Simulation summary

Task: estimate the DFT-LDA result for SnTi2Se6 [P-31m].
Answer: near-Fermi-level density of states (DOS, window half-width ≈ 0.4 eV) 0.408 states/eV per atom

Task: estimate the r²SCAN+SOC result for a zirconium atom occupying a tantalum lattice site in tetragonal Ta2MoMn [P4/mmm] (substituted fraction x = 1/16).
Answer: ΔE_sub 0.61 eV

Task: estimate the HSE result for an oxygen atom occupying a fluorine lattice site (site 2 of 3) in orthorhombic FrY2F7 [Cmmm] (substituted fraction x = 1/21).
Answer: calculated widest DOS gap near the Fermi level EF 3.935 eV, calculated HOMO-LUMO energy gap ΔEHL 3.600 eV, net μ_spin per cell 1 Bohr magnetons and largest atomic spin magnetic moment 0.899 Bohr magnetons

Q: What does SCAN+rVV10 give for tetragonal ordered HgSe0.125Te0.875 [P-42m]?
A: The calculated HOMO-LUMO energy gap ΔEHL is 0.015 eV.

Task: estimate the TASK result for MnGeSe4 [P2/m].
Answer: near-Fermi-level density of states (DOS, window half-width ≈ 0.2 eV) 0.197 states/eV per atom, spin polarization around the Fermi energy 55.18 % and largest atomic spin magnetic moment 3.618 Bohr magnetons

Task: estimate the HSEsol result for the (001) orthorhombic La2PtPd2 surface [Immm] (12.1 Å thick).
Answer: near-Fermi-level density of states (DOS, window half-width ≈ 0.2 eV) 0.568 states/eV per atom

Task: estimate the r²SCAN result for orthorhombic TiNbO4 [Pmma].
Answer: magnetic moment per atom 0.16 μ_B/atom

Q: What does GGA-PBEsol give for a titanium atom occupying a hafnium lattice site in hexagonal Hf2Zr7 [P-62m] (substituted fraction x = 1/6)?
A: The near-Fermi-level density of states (DOS, window half-width ≈ 0.4 eV) is 1.147 states/eV per atom.

Task: estimate the HSE result for rhombohedral ordered RuSi0.75Ge0.25 [R3].
Answer: enthalpy of mixing ΔH_mix from the P213 end members RuSi and RuGe 10.70 meV atom⁻¹

Task: estimate the GGA-PBEsol result for tetragonal PdZn8 [I4/mmm].
Answer: formation enthalpy -0.14 eV/atom

Task: estimate the HSE result for the (010) surface of Ta2VO6 [C2/m] (7.4 Å film).
Answer: largest atomic spin magnetic moment 2.417 Bohr magnetons

Q: What does GGA-PBEsol give for a neutral vacancy on the niobium sublattice (site 4 of 5) in monoclinic Nb11Mo [C2/m] (in the molybdenum-rich limit, using a cell of 36 atoms)?
A: The defect formation energy is 3.23 eV.

Q: What does r²SCAN give for the (11-20) trigonal CoNiW2P4 surface [P-3m1] (8.2 Å thick)?
A: The mean nearest-neighbour distance is 2.247 Å, the geometric slab thickness excluding atomic radii is 6.960 Å and the shortest interatomic distance is 2.105 Å.

Task: estimate the BEEF-vdW result for the (110) surface of Sc2IrAl [P4/mmm] (4.7 Å film).
Answer: calculated band gap Eg 0.00 eV

Q: What does DFT-LDA give for the (11-20) surface of ScCrAs2 [R-3m] (7.5 Å film)?
A: The magnetic moment per atom is 0.73 μ_B/atom.

Task: estimate the DFT-LDA result for a neutral Cd vacancy (site 6 of 6) in MgCd6Se6Te [R3m] (42-atom cell, from the pure elements) (remark: doubtful: it includes the strain energy of another functional's geometry).
Answer: defect formation energy 3.62 eV